Computed values

DFT (r2SCAN) predicts that Cr migration by the interstitial mechanism in β-Si3N4 (P63/m) (path: the lowest for long-range travel along one line, charge +2) (remark: the supercell may bias an open shell's anisotropy; not checked against measurements) has a lowest eigenvalue of the saddle-point elastic dipole tensor relative to the orientation-averaged ground state (positive for lattice expansion) of -1.6 eV, a middle eigenvalue of ΔP = P_saddle − ⟨P_ground state⟩, with ⟨ ⟩ the average over orientations (positive for lattice expansion) of -0.8 eV and a maximum eigenvalue of the elastic dipole difference P_saddle − ⟨P_gs⟩, with ⟨ ⟩ the average over orientations (positive = expansive) of 4.6 eV.
HSE06 ΔSCF on r2SCAN+rVV10 geometries predicts that an Al atom (in AlCl2; bonded to 2 Cl, and to 3 O of the surface) of the adsorbed product of the step O-H* + AlCl3 → O-AlCl2* + HCl on hydroxylated α-Al2O3 (0001) facet with bridge-bonded OH at a surface concentration of 15.3/nm² (coverage = 0.73/nm2) (remark: its lab check passed, but had no case like this; the product may have lower forms) has an Al 2p3/2 relative binding energy (substrate line set to zero) of 1.20 eV.
DFT (r2SCAN) gives Ir (Fm-3m) ([221] tensile deformation with full transverse and shear relaxation) (remark: past the first instability in r2SCAN) a ΔV/V_0 at 7.5% tensile strain of 4.2 %, a ΔV/V_0 at 8.8% tensile strain of 4.8 %, a ΔV/V_0 at 10% tensile strain of 5.2 %, a ΔV/V_0 at 11.2% tensile strain of 5.6 % and a ΔV/V_0 at 12.5% tensile strain of 5.7 %.
DFT (r2SCAN) predicts that vacancy-mediated vanadium diffusion on the Cu sublattice in Cu (path: the lowest for long-range travel) (remark: the same calculation in PBEsol missed its lab check) has a lowest eigenvalue of the saddle-point elastic dipole tensor relative to the orientation-averaged ground state (positive for lattice expansion) of -1.3 eV, a middle eigenvalue of ΔP = P_saddle − ⟨P_ground state⟩, with ⟨ ⟩ the average over orientations (positive for lattice expansion) of 0.6 eV and a maximum eigenvalue of the elastic dipole difference P_saddle − ⟨P_gs⟩, with ⟨ ⟩ the average over orientations (positive = expansive) of 5.9 eV.
HSE06-D3(BJ)//r2SCAN+rVV10 predicts that the ligand transfer F* + Al(CH3)3 → CH3* + AlF(CH3)2, which hands CH3 to a top Mg atom (originally bonded to 5 F) on (110) surface of MgF2 (surface unit cell of 1.58 nm²) (remark: not checked against measurements) has an adsorption energy before reaction (negative if bound) of -1.41 eV and a reaction energy from the separated reactants to the separated products of 1.37 eV.
ωB97M-V//ωB97X-D3(BJ) gives the process IO(g) + e⁻ → O(g) + I⁺(g) + 2e⁻ (remark: not checked against measurements) a 0 K thermochemical threshold energy of 12.48 eV.
scalar-relativistic r2SCAN predicts that a neutral Al atom interacting with a neutral Sc atom in vacuum (best candidate found for the electronic ground state) has a ΔE from the lowest to the next-lowest electronic configuration found at R = 1.6 Å of 0.47 eV, a ΔE from the lowest to the next-lowest electronic configuration found at R = 1.8 Å of 0.03 eV, a ΔE from the lowest to the next-lowest electronic configuration found at R = 2 Å of 0.03 eV, a ΔE from the lowest to the next-lowest electronic configuration found at R = 2.2 Å of 0.15 eV and a ΔE from the lowest to the next-lowest electronic configuration found at R = 2.4 Å of 0.03 eV.
r2SCAN-D4/SMD//B3LYP-D4 gives the aqueous-phase reaction of HF plus H3PO4 with the low-k SiCOH model cluster Si(CH3)(OH)2–OSiH3 that breaks the Si–O bond (3 extra explicit H2O, [preassociated etchant] = 1 M, associative mechanism) (remark: this method missed its lab check) a Gibbs free energy of association of the separated reactants into the reactant complex at 25 °C of 16.3 kJ mol⁻¹, a relative Gibbs energy of TS1 (Si-F bond forming and H transfer, 25 °C, separated reactants taken as zero) of 56.2 kJ mol⁻¹, a Gibbs free energy at 25 °C of adduct intermediate Int1 referenced to the infinitely separated reactants of 44.0 kJ mol⁻¹, a relative Gibbs energy of the adduct INT2 (25 °C, separated reactants as zero) of 56.9 kJ mol⁻¹ and a relative Gibbs energy of the post-reaction complex (25 °C, separated reactants as zero) of 9.4 kJ mol⁻¹.
DFT (r2SCAN) gives Re on Zr's site in monoclinic ZrO2 (P21/c) (net spin 2 μB at charge +1 and 3 μB at charge 0) (remark: a lower electronic state was found; the host also self-traps holes; from an extrapolated curve; such barriers missed their lab check, and real ones can be far lower) a classical h⁺ capture barrier (CCD curve crossing, q_initial = 0) of 0.38 eV.
r2SCAN on PBEsol geometries predicts that randomly placed S atoms on Al sites in RuAl (Pm-3m) (6.1 per 100 lattice sites, or 12% of the Al sites) has a DOS at E_F of 0.59 states/(eV atom).
ωB97M-V//ωB97X-D3(BJ) gives the gas-phase dissociative electron attachment e⁻ + Mg(OH)(OtBu) → Mg(OtBu) + OH⁻ (remark: not checked against measurements) a 0 K thermochemical threshold energy of 2.98 eV.
DFT (r2SCAN) gives an interstitial La impurity in carbon-doped silicon oxide (SiCOH) with 2 CH3 per 3 Si (E_F = E_g/2 above the VBM) (remark: not checked against measurements; the glass is a bond-switching model; a higher charge may be more stable) a stable charge state q of 1 e.
hybrid DFT (HSE06) predicts that V_Si in Si2N2O (Cmc21) (M_tot = 1 μ_B at q = -1, M_tot = 0 μ_B at q = -2, metastable state at q = -1) (remark: one charge is never the lowest (negative U); the carrier changes its orbital on the way; such barriers missed their lab check, and real ones can be far lower) has a classical activation energy for electron capture at charge -1, from the CC diagram of 2.34 eV and a Marcus barrier height for hole trapping at the defect with charge -2 of 0.33 eV.
HSE06 on r2SCAN geometries gives a Ga atom (bonded to 6 O at 1.90 to 2.27 Å) in a-InGaZnO (In:Ga:Zn = 2:1:1) (melt-quench model no. 3, without defects) (remark: such values missed their lab check; a learned potential made the glass) a C_Q(⁷¹Ga) of 10.2 MHz.
HSE06+rVV10 on r2SCAN+rVV10 geometries predicts that one Mo atom on a free-standing 1H-MoS2 monolayer with a top-bottom S vacancy pair at the closest possible separation (adsorption site, 79-atom periodic sheet) has a HOMO energy referenced to vacuum at the atom-bearing face of -5.83 eV and a lowest unoccupied molecular orbital (LUMO) energy with respect to the vacuum on the atom's side of the sheet of -4.33 eV.
rev-vdW-DF2 gives an ordered monolayer of the carboxylic acid C13H26O2 (R-COOH → RCOO* + ½ H2, R = dodecyl) on pristine TiN(100) (remark: not checked against measurements; a small difference, which magnifies errors) a grafting energy per additional molecule between grafting densities of 3.20 and 3.74 nm⁻² (negative = favourable) of -3.7 eV and a grafting energy per additional molecule between grafting densities of 3.74 and 4.48 nm⁻² (negative = favourable) of -3.4 eV.
a mean-field microkinetic model on rev-vdW-DF2 (worse than guessing on published processes) predicts that thermal AB-cycle ALD of Al3Ta (A = Ta(CH3O)5, B = Al(CH3)3) on Al-terminated Al3Ta(110) (doses: 10 Pa for 2 s then 100 Pa for 10 s, with 5 s purges) (remark: this model missed its lab check; the model has no sink for the precursor's carbon, so any that stays limits growth; saturation is unsure, as dense layers rebuild the surface; no growth of Al3Ta, with solid C favoured; that may be false, as this functional puts deposition too far uphill; not yet steady) has a net Al GPC at 300 °C of 0.00 atoms/nm² and a net Ta GPC at 300 °C of 0.00 atoms/nm².
CCSD(T) with measured sublimation enthalpies and rev-vdW-DF2's formation energy of the solid predicts that the reaction MoCl5(g) + Si2Cl6(g) + 11/2 H2(g) → MoSi2(s) + 11 HCl(g) has a ΔH_r at 298 K of 1.61 eV.
optB88-vdW//rev-vdW-DF2 gives the reaction Al(N(CH3)3)* → Al* + N(CH3)3* on Rh(111) precovered with 11.9 AlF per nm² (1.01 nm² cell) (remark: the same calculation in rev-vdW-DF2 missed its lab check on clean surfaces' barriers; the layer rearranges into a higher form than its reference, and a lower one may exist; the search may have missed a lower arrangement of the layer; only an estimate, as no saddle converged) a forward barrier E_a,fwd, referenced to the adsorbed reactant of 0.35 eV and a reverse activation energy relative to the separately adsorbed products of 0.30 eV.
DFT (r2SCAN) gives an O atom (bonded to 1 In and 2 Ga; 3.94 Å from the defect) at an O vacancy (charge +2; the missing O was bonded to 2 In and 2 Zn; nearest metals In at 2.0 Å, Zn at 2.4 Å, In at 2.7 Å, Zn at 2.8 Å and In at 3.4 Å) in a-InGaZnO (In:Ga:Zn = 4:1:1) (remark: such values missed their lab check; a learned potential made the glass; includes a lasting rearrangement of the glass) a C_Q(¹⁷O) of 4.91 MHz and an asymmetry η_Q of the quadrupole coupling tensor of 0.79.
hybrid DFT (HSE06) gives an O vacancy near the interface of HfO2/SiO2 on Si(110) (0.6 Å into the amorphous SiO2 from interface 2, the first interface of SiO2 with HfO2, at a site bonded to 2 Hf + 1 Si, Fermi level at the VBM of Si, against O2 molecules) (remark: one site in one model; not checked against measurements) a formation energy for a defect charge of 0 of 5.83 eV.
HSE06//r2SCAN+rVV10 gives the removal of one surface atom as HfF4(g) on initially bare monoclinic HfO2(-111), after replacing 3.1 O per nm² by 2 F each (1.31 nm² cell) (remark: not checked against measurements; an upper bound) an E_removal (easiest site found, any ligands from the surface) of 5.45 eV.
DFT (r2SCAN) predicts that bulk GaAs (F-43m) in which Se substitutes for 6.25% of the As (N_Se = 1.4×10²¹ cm⁻³) (periodic dopants in the neutral charge state, lattice vectors of the r2SCAN-relaxed undoped host, spin-orbit effects omitted) (remark: not checked against measurements) has an E_F relative to the CB edge (undoped host, rigid bands, equal number of added electrons) of 0.879 eV and a density of states at E_F with the host bands unperturbed and E_F shifted to give the same electron concentration of 7.6e+21 per eV per cm³.
RPBE ΔSCF on r2SCAN+rVV10 geometries predicts that a C atom (bonded to 3 H and N; one of 2 alike) of gaseous (dimethylamino)trimethylsilane (SiMe3(NMe2)) (isolated molecule) has a C 1s binding energy (referenced to the vacuum level, calibrated to one measured line) of 291.08 eV and a ΔBE(C 1s) vs. gas-phase CH4 (reference C bonded to 4 H) of 0.24 eV.
LC-ωPBE-D3(BJ)/SMD//B3LYP-D4 gives the aqueous cleavage of the Si-F bond of SiH3-F by water (helped by HF) (3 further explicit waters, etchant at 1 mol/L, associative path) (remark: this method missed its lab check) a maximum Gibbs energy rise from the reactants or any minimum to a later transition state at 25 °C of 59.8 kJ mol⁻¹ and a log₁₀(k_TST/s⁻¹) per bond (25 °C, [etchant] = 1 M) of 2.3.
B2GP-PLYP-D3(BJ)//ωB97X-D3(BJ) predicts that the capture of a free electron by vapor-phase Mo(CO)3 with dissociation to Mo(CO)2⁻ + CO (remark: not checked against measurements) has a 0 K thermochemical threshold energy of 1.42 eV.
RPBE//r2SCAN+rVV10 gives the reaction Ba* + 2 F* + HI(g) → Ba vacancy + BaFI(g) + HF(g) at a top Ba atom (originally bonded to 7 F) on (111) surface of BaF2 (surface unit cell of 1.48 nm²) (remark: r2SCAN+rVV10 missed its lab check on which materials etch) an overall reaction energy per atom removed of 3.95 eV.
LDA on r2SCAN+rVV10 geometries gives Ga(Zr) substitutional point defect at the 180° domain wall with (010) wall plane in FE orthorhombic Pca2_1 ZrO2 (opposite tetragonal-mode signs in the two domains, no polar-layer offset (locally Pbca), q = -1, defect at nonpolar parent coordinates (0, 0, 0), 54 Å² of DW per defect, DW motion with O crossing the cation plane) (remark: not checked against measurements) a ΔE‡ for motion of the undefected domain wall, same area of wall of 0.690 eV.
r2SCAN-D4//ωB97X-D3(BJ) gives the gas-phase ion-pair formation e⁻ + FeCpCl(CO)2 → FeCl(CO)2⁺ + Cp⁻ + e⁻ (remark: not checked against measurements) a 0 K thermochemical threshold energy of 9.64 eV.
DFT (r2SCAN) gives an O atom (bonded to 1 Ga and 2 Zn; 2.51 Å from the defect) at interstitial H (charge -1; as H on metal; nearest metals Zn at 1.8 Å, In at 1.9 Å, Zn at 2.5 Å, Ga at 2.8 Å and In at 3.1 Å) in amorphous InGaZnO4 with a low mass density of 5.53 g cm⁻³ (remark: such values missed their lab check; a learned potential made the glass; usually not the lowest form at this charge) a C_Q(¹⁷O) of 5.16 MHz and an asymmetry η_Q of the quadrupole coupling tensor of 0.50.
LAK on r2SCAN geometries predicts that an O atom (neighbours Ga at 1.80 Å (which has 3 O), Ga at 1.86 Å (4 O), In at 2.60 Å (6 O); 2.96 Å from the defect) at an O vacancy (charge +1; the missing O was bonded to 1 In and 2 Ga; nearest metals Ga at 1.8 Å, Ga at 1.9 Å, In at 2.2 Å, Ga at 3.0 Å and Ga at 3.2 Å) in a-InGaZnO (In:Ga:Zn = 1:4:1) (remark: not checked against measurements; a learned potential made the glass; this form is never the stable one in HSE06) has a ¹⁷O a_iso of -31.2 MHz, a ¹⁷O hyperfine coupling A_xx (smallest-magnitude principal value) of -17.8 MHz, an intermediate-magnitude ¹⁷O A-tensor principal component of -18.2 MHz and an oxygen-17 principal hyperfine parameter A of largest magnitude of -57.6 MHz.
PBE0-D3(BJ)//ωB97X-D3(BJ) gives the gas-phase dissociative ionization e⁻ + TMDSO → (CH3)2SiHOSiH(CH2)CH3 + H⁺ + 2 e⁻ (parent molecule: 1,1,3,3-tetramethyldisiloxane) (remark: not checked against measurements) a 0 K thermochemical threshold energy of 17.82 eV.